DFT results

hydroxylated monoclinic HfO2(-111) with 2.3 terminal and 2.3 bridging OH/nm², reaction O-H* + O-ZnEt* → (O)2Zn* + C2H6 (later ligand exchange; following O-H* + ZnEt2 → O-ZnEt* + C2H6; the grafted Zn is bonded to one O and one OH of the surface), lateral cell area of 1.31 nm² by HSE06-D3(BJ)//r2SCAN+rVV10 (remark: r2SCAN+rVV10 missed its lab check on barriers) -> activation energy barrier (Ea) 1.81 eV, reverse barrier from the adsorbed products 0.93 eV
otherwise hydrogen-terminated Si(001) 2x1 surface, reaction SiH2Cl* + H* → SiH2* + HCl(g) (elimination from an adsorbed fragment; the group's Cl leaves with the other site's H, and its Si atom bonds to that site) at the two atoms of one dimer (Si-SiH2Cl and Si-H), lateral cell area of 2.36 nm² by r2SCAN+rVV10 (remark: not checked against measurements) -> activation energy relative to the initial point of the path 2.59 eV, reverse barrier from the adsorbed products 0.64 eV